DFT results

formula, space group, system, method, remark, result
anatase (TiO₂), -, nickel substituting for titanium (Ni_Ti), DFT-r2SCAN, -, "on-site magnetic moment of Ni in the -1 charge state, integrated over the PAW sphere 0.84 μB; on-site magnetic moment of Ni in the -2 charge state, integrated over the PAW sphere 1.63 μB"
GaSb, -, nickel substituting for gallium (Ni_Ga), r2SCAN+rVV10, this charge state isn't settled, "on-site magnetic moment of Ni in the 0 charge state, integrated over the PAW sphere 0.66 μB; on-site magnetic moment of Ni in the -2 charge state, integrated over the PAW sphere 0.50 μB"
InAl₇N₈, Cm, "nickel substituting for indium (Ni_In), ordered alloy", DFT-r2SCAN, -, "on-site magnetic moment of Ni in the 0 charge state, integrated over the PAW sphere 1.78 μB; on-site magnetic moment of Ni in the -1 charge state, integrated over the PAW sphere 1.55 μB"